DFT results

DFT-r2SCAN run on TaSn4S10 (P-3m1) finished: density of states within about 0.4 eV of the Fermi energy = 0.160 states/eV per atom
DFT-PBE run on PZT 50/50 (P4mm) (remark: doubtful) finished: c lattice constant = 4.443 Å
DFT-PBEsol run on rock-salt TiN (Fm-3m) (remark: doubtful) finished: E_form = -1.9 eV/atom; vs experimental value: formation enthalpy = -1.73 eV/atom
DFT-PBE run on WVS2Se2 (P-6m2), on the lattice of WMoS2Se2 finished: total magnetic moment per atom = 0.2 μB per atom
PBE+D3(BJ) run on MoAsI (Pnma) finished: density of states within about 0.4 eV of the Fermi energy = 0.588 states/eV per atom
PET-OMat-S (machine-learned potential) run on SrAg4PSb (R3m), -3% biaxial strain in the (0001) plane, other dimensions held finished: elastic strain energy = 21.54 meV per atom, mean in-plane normal stress in the tension-positive convention = -5.616 GPa
DFT-PBE run on Sc5GaN6 (C2/m), on the lattice of Sc5InN6 finished: hole effective mass (harmonic mean over directions) = 0.440 m0
DFT-PBEsol run on GaAuSb (P4/nmm) finished: cell volume per atom = 23 Å3/atom